{"formula": "LaIr2Sn2", "sg": "P4/nmm", "case": "119Sn Mössbauer resonance", "xc": "r2SCAN", "mean isomer shift δ with respect to CaSnO3 or SnO2 [mm/s]": 1.52}
{"formula": "La3InSn6", "sg": "Cmmm", "case": "119Sn Mössbauer resonance", "xc": "r2SCAN", "mean isomer shift δ with respect to CaSnO3 or SnO2 [mm/s]": 2.31}
{"formula": "CuSn3As4", "sg": "Pmn21", "case": "119Sn Mössbauer spectrum", "xc": "r²SCAN+rVV10", "mean isomer shift δ with respect to CaSnO3 or SnO2 [mm/s]": 2.11}
{"formula": "Sc3Ag2Sn4", "sg": "C2/m", "case": "119Sn Mössbauer resonance", "xc": "r2SCAN", "mean isomer shift δ with respect to CaSnO3 or SnO2 [mm/s]": 2.01}